At the mBJ level, SrCa<sub>2</sub>Se<sub>3</sub> in P-3m1 (same cell size and shape as SrCa<sub>2</sub>S<sub>3</sub>) shows a computed energy gap of 2.6 eV. According to PET-MAD-S 1.6+D3(BJ) (machine-learned potential), In3GaN4 in Pm has an atomic volume of 14 Å³ per atom. At the rSCAN level, Ta2Au in Fmmm shows a near-Fermi-level density of states (DOS, window half-width ≈ 0.4 eV) of 0.624 states/eV per atom. At the r²SCAN level, Ta3MoSi2 in Cmmm shows a near-Fermi-level density of states (DOS, window half-width ≈ 0.2 eV) of 0.557 states/eV per atom. At the PBEsol level, Mg<sub>3</sub>Ti<sub>4</sub>Al in P4/mmm (remark: without LO-TO splitting) shows a top zone-centre optical mode of 309 1/cm. At the MACE-MPA-0 (machine-learned potential) level, Sc<sub>2</sub>Hf<sub>2</sub>O<sub>7</sub> in C2/m shows a lowest optical-branch frequency at the BZ center (negative for an imaginary mode) of 57.29 1/cm. At the PBEsol level, Ni6Ge2Si in P-62m shows an a of 6.396 Å, a unit-cell edge length c of 2.870 Å, a mass per unit volume of 8.585 g/cc and a mean distance to the closest neighbouring atom of 2.327 Å. At the rMS-RPBEl level, Au<sub>2</sub>Zn<sub>3</sub> in R-3m (same cell size and shape as Pd<sub>2</sub>Zn<sub>3</sub>) shows a near-Fermi-level density of states (DOS, window half-width ≈ 0.2 eV) of 0.213 states/eV per atom.